Simulation summary

At the HSEsol level, NASICON-type PbTi4P6O24 shows a theoretical widest gap near the Fermi level of 4.531 eV and a theoretical gap between filled and empty levels of 4.531 eV.